| Formula | Space group | System | Method | Remark | ⁹¹Zr quadrupole coupling constant CQ [MHz] | Voronoi spin population of the atom [electrons] |
|---|---|---|---|---|---|---|
| monoclinic ZrO2 | P21/c | Cd on Zr's site, charge -1, spin 1/2, about C1 symmetry, nucleus: Zr with 7 O at 2.10 to 2.17 Å, 2.1 Å from the atom with the most spin | PBEsol on HSE06 geometries | this charge is never the stable one | -35.6 | -0.014 |
| ordered Hf0.5Zr0.5O2 | Pc | La-Sc pair (La_Zr–Sc_Hf), polar orthorhombic phase, Hf and Zr in alternate (001) planes, charge -1, spin 1/2, about C1 symmetry, nucleus: Zr with 7 O at 2.03 to 2.28 Å, 2.09 Å from the atom with the most spin | PBEsol on HSE06 geometries | this charge is never the stable one | 38.8 | -0.011 |